With B2GP-PLYP-D3(BJ)//ωB97X-D3(BJ), we obtain for the gas-phase dissociation Ti(OMe)4(OMe2) → Ti(OMe)4 + Me2O (remark: not checked against measurements) a bond dissociation energy at 0 K of 0.39 eV.
With PBE0-D3(BJ)//ωB97X-D3(BJ), we obtain for Cr(C6H6)(CO)3 → Cr(CO)3 + C6H6 (gas phase) (remark: not checked against measurements; the double hybrid and the other functionals disagree; a ground state's spin is unsure) a bond dissociation energy at 0 K of 2.67 eV.
Calculations on the gas-phase dissociation Sn(MeCp)2 → Sn(MeCp) + MeCp with B2GP-PLYP-D3(BJ)//ωB97X-D3(BJ) (remark: not checked against measurements) yield a bond dissociation energy at 0 K of 2.87 eV.
Calculations on the gas-phase dissociation SnCl2(NMe2) → SnCl2 + NMe2 with CCSD(T)//ωB97X-D3(BJ) (remark: not checked against measurements) yield a bond dissociation energy at 0 K of 1.05 eV.
With PBE0-D3(BJ)//ωB97X-D3(BJ), we obtain for the gas-phase dissociation Si(OMe)3(dmae) → Si(OMe)3 + dmae (dmae: 2-dimethylaminoethoxo) (remark: not checked against measurements) a bond dissociation energy at 0 K of 4.96 eV.
Calculations on the gas-phase dissociation Rh(iPr-amd)(C2H4) → Rh(C2H4) + iPr-amd (iPr-amd: N,N'-diisopropylacetamidinato) with ωB97M-V//ωB97X-D3(BJ) (remark: not checked against measurements) yield a bond dissociation energy at 0 K of 3.13 eV.
With ωB97M-V//ωB97X-D3(BJ), we obtain for the gas-phase dissociation Co(acac)(CO) → Co(acac) + CO (acac: acetylacetonato) (remark: not checked against measurements; far from the other functionals) a bond dissociation energy at 0 K of 1.61 eV.
Calculations on the gas-phase dissociation SeH(NEt2) → Se(NEt2) + H with CCSD(T)//ωB97X-D3(BJ) (remark: not checked against measurements) yield a bond dissociation energy at 0 K of 2.73 eV.
With ωB97M-V//ωB97X-D3(BJ), we obtain for the gas-phase dissociation YPhCl2 → YPhCl + Cl (remark: not checked against measurements) a bond dissociation energy at 0 K of 5.41 eV.